Compound & Symmetry & Functional & Result & measured \\
\hline
Ca$_2$HgS$_4$Zn & I-42m & DFT (r2SCAN) & energy separation to the next conduction band at the CBM 1.72 eV; minimum splitting between the top two valence bands near the VBM 0.00 eV; smallest principal effective mass of holes 2.03 m₀; effective hole mass m$_h$* along the direction of largest mass 3.73 m₀; abs(E$_v$↑ − E$_v$↓) 0.00 eV; energy separation between the highest and second-highest valence bands at the VBM k-point 0.00 eV & - \\
SrZrO$_3$ (strontium zirconium oxide) & R3m & r²SCAN+rVV10 & energy separation to the next conduction band at the CBM 0.00 eV; minimum splitting between the top two valence bands near the VBM 0.02 eV; smallest principal effective mass of holes 1.95 m₀; effective hole mass m$_h$* along the direction of largest mass 2.01 m₀; abs(E$_v$↑ − E$_v$↓) 0.00 eV; energy separation between the highest and second-highest valence bands at the VBM k-point 0.05 eV & - \\
Mg2Ge3O8 & C2/m & DFT (r2SCAN) & energy separation to the next conduction band at the CBM 3.18 eV; minimum splitting between the top two valence bands near the VBM 0.03 eV; smallest principal effective mass of holes 2.83 m₀; effective hole mass m$_h$* along the direction of largest mass 10.72 m₀; abs(E$_v$↑ − E$_v$↓) 0.00 eV; energy separation between the highest and second-highest valence bands at the VBM k-point 0.18 eV & - \\
rhombohedral manganese bismuth selenide & - & r²SCAN+rVV10 & energy separation to the next conduction band at the CBM 0.76 eV; minimum splitting between the top two valence bands near the VBM 0.11 eV; smallest principal effective mass of holes 0.48 m₀; effective hole mass m$_h$* along the direction of largest mass 0.65 m₀; abs(E$_v$↑ − E$_v$↓) 0.02 eV; energy separation between the highest and second-highest valence bands at the VBM k-point 1.13 eV & - \\
In$_2$S$_3$ (indium sulphide) & R-3c & r²SCAN+rVV10 & energy separation to the next conduction band at the CBM 1.65 eV; minimum splitting between the top two valence bands near the VBM 0.08 eV; smallest principal effective mass of holes 0.94 m₀; effective hole mass m$_h$* along the direction of largest mass 1.06 m₀; abs(E$_v$↑ − E$_v$↓) 0.00 eV; energy separation between the highest and second-highest valence bands at the VBM k-point 0.26 eV & - \\
CdZn3O4 & P3m1 & DFT (r2SCAN) & energy separation to the next conduction band at the CBM 2.63 eV; minimum splitting between the top two valence bands near the VBM 0.00 eV; smallest principal effective mass of holes 1.81 m₀; effective hole mass m$_h$* along the direction of largest mass 14.76 m₀; abs(E$_v$↑ − E$_v$↓) 0.00 eV; energy separation between the highest and second-highest valence bands at the VBM k-point 0.00 eV & - \\
CGa$_3$N$_3$Si & Pmn2$_1$ & DFT (r2SCAN) & energy separation to the next conduction band at the CBM 1.73 eV; minimum splitting between the top two valence bands near the VBM 0.01 eV; smallest principal effective mass of holes 0.66 m₀; effective hole mass m$_h$* along the direction of largest mass 19.4 m₀; abs(E$_v$↑ − E$_v$↓) 0.00 eV; energy separation between the highest and second-highest valence bands at the VBM k-point 0.03 eV & - \\
BeHgS$_2$ & I-42d & DFT (r2SCAN) & energy separation to the next conduction band at the CBM 0.85 eV; minimum splitting between the top two valence bands near the VBM 0.11 eV; smallest principal effective mass of holes 0.75 m₀; effective hole mass m$_h$* along the direction of largest mass 0.99 m₀; abs(E$_v$↑ − E$_v$↓) 0.00 eV; energy separation between the highest and second-highest valence bands at the VBM k-point 0.16 eV & - \\
SrAl$_4$O$_7$ (strontium dialuminate) & C2/c & r²SCAN+rVV10 & energy separation to the next conduction band at the CBM 2.71 eV; minimum splitting between the top two valence bands near the VBM 0.68 eV; smallest principal effective mass of holes 0.69 m₀; abs(E$_v$↑ − E$_v$↓) 0.00 eV; energy separation between the highest and second-highest valence bands at the VBM k-point 0.76 eV & - \\
zinc-blende gallium(III) phosphide & - & r²SCAN+rVV10 & energy separation to the next conduction band at the CBM 0.56 eV; minimum splitting between the top two valence bands near the VBM 0.00 eV; smallest principal effective mass of holes 0.40 m₀; effective hole mass m$_h$* along the direction of largest mass 0.40 m₀; abs(E$_v$↑ − E$_v$↓) 0.00 eV; energy separation between the highest and second-highest valence bands at the VBM k-point 0.00 eV & hole mass 0.6 m_e (single value) \\
IrTaO4 & I41md & r²SCAN+rVV10 & energy separation to the next conduction band at the CBM 0.44 eV; minimum splitting between the top two valence bands near the VBM 0.66 eV; smallest principal effective mass of holes 1.14 m₀; effective hole mass m$_h$* along the direction of largest mass 1.39 m₀; abs(E$_v$↑ − E$_v$↓) 0.00 eV; energy separation between the highest and second-highest valence bands at the VBM k-point 1.02 eV & - \\